{"compound": "LaHfNO2", "space_group": "Pmma", "method": "r2SCAN", "me* [m_e]": 0.56}
{"compound": "cubic PbHfO3", "space_group": "Pm-3m", "method": "revPBE", "me* [m_e]": 0.27}